Calculated properties

crystal; symmetry; system; functional; remark; formation enthalpy [eV]
TeO3; P6322; neutral O vacancy, 48-atom cell, O-rich; HSE; doubtful: it includes the strain energy of another functional's geometry; 1.92
Sb3Se2; R-3m; Sb_i (q = 0), 35-atom supercell, Sb-rich conditions; rVV10; -; 0.66
Cd2HgZn2S5; Cm; Va_Zn (q = 0) (site 2 of 2), 30-site supercell, all Δμ = 0 relative to the elemental phases; GGA-PBEsol; doubtful; 3.95
Ga5AlAs2Sb4; Pmm2; neutral Ga vacancy (site 3 of 5), 24-atom cell, from the pure elements; GAM; -; 2.26
Cu14ZnGe; Amm2; neutral Cu vacancy (site 2 of 7), 48-atom cell, from the pure elements; r2SCAN+D3(BJ)-ATM+SOC; doubtful: it includes the strain energy of another functional's geometry; 1.33
Ba3SnN; P6_3/mmc; Va_N (q = 0), 30-site supercell, all Δμ = 0 relative to the elemental phases; r2SCAN+rVV10; -; 0.35
YScNb2Ge2; P4mm; Va_Ge (q = 0) (next to 4 Nb, 1 Sc and 4 Y), 24-site supercell, all Δμ = 0 relative to the elemental phases; r²SCAN; -; 3.92
In2NP; Cm; Va_P (q = 0) (site 2 of 3), 36-site supercell, all Δμ = 0 relative to the elemental phases; MACE-MPA-0 (machine-learned potential); -; 1.02
V2NiAu; P4/mmm; Va_Ni (q = 0), 32-site supercell, all Δμ = 0 relative to the elemental phases; r2SCAN+rVV10; -; 2.03
Ge7Si3C4; Cm; neutral C vacancy (site 3 of 4), 42-atom cell, from the pure elements; HSE; doubtful: it includes the strain energy of another functional's geometry; 0.72
Ti3SiO8; Cm; neutral O vacancy (site 6 of 8), 36-atom cell, from the pure elements; MACE-MPA-0 (machine-learned potential); -; 4.06
HfSSe; P3m1; Va_Hf (q = 0) (site 5 of 5), 45-site supercell, all Δμ = 0 relative to the elemental phases; PET-MAD-S 1.6+D3(BJ) (machine-learned potential); -; 7.70
Sc3Ru4Si; P4/mmm; Va_Sc (q = 0) (14-fold site), 32-site supercell, all Δμ = 0 relative to the elemental phases; SOGGA; doubtful: it includes the strain energy of another functional's geometry; 5.06
BaCaGa2Si2; P6_3/mmc; Va_Ba (q = 0), 36-site supercell, all Δμ = 0 relative to the elemental phases; GGA-PBEsol; -; 2.80
SrSn2Te3; Pmc2_1; Va_Sn (q = 0) (6-fold site), 24-site supercell, all Δμ = 0 relative to the elemental phases; SevenNet-0 (machine-learned potential); -; 0.42
PtNi4CuAl6; P4mm; Al_Ni (q = 0) (site 1 of 4), 24-site supercell, all Δμ = 0 relative to the elemental phases; mBEEF; doubtful: it includes the strain energy of another functional's geometry; 2.14
Sc5Si3; P6_3/mcm; Va_Sc (q = 0) (15-fold site), 32-atom supercell, Si-rich conditions; DFT-LDA; doubtful: it includes the strain energy of another functional's geometry; 2.36
Ta2NbMoSe8; Imm2; Va_Se (q = 0) (site 4 of 4), 24-site supercell, all Δμ = 0 relative to the elemental phases; HSE; doubtful: it includes the strain energy of another functional's geometry; 2.70
TiTaIr2Co4; Pmm2; Va_Co (q = 0) (site 2 of 4), 32-site supercell, all Δμ = 0 relative to the elemental phases; rev-vdW-DF2; doubtful: it includes the strain energy of another functional's geometry; 2.42
Cd5Zn5S8Se2; Cm; Va_S (q = 0) (site 4 of 8), 40-site supercell, all Δμ = 0 relative to the elemental phases; HSE; doubtful: it includes the strain energy of another functional's geometry; 2.68
Pb5CdS3Se3; Pmm2; Cd_i (q = 0), 24-site supercell, all Δμ = 0 relative to the elemental phases; PET-OMAD-S (machine-learned potential); -; 1.44
KFeSSe; P2; Va_Fe (q = 0) (site 2 of 2), 48-site supercell, all Δμ = 0 relative to the elemental phases; r2SCAN+rVV10; doubtful: it includes the strain energy of another functional's geometry; 3.11
SnZnTe2; -; neutral Te vacancy (next to 3 Sn) in a sheet, 36-atom cell, from the pure elements; HSE; doubtful: it includes the strain energy of another functional's geometry; 2.17
WCrCo2; P4/mmm; Va_Cr (q = 0), 32-site supercell, all Δμ = 0 relative to the elemental phases; GGA-PBEsol; -; 2.33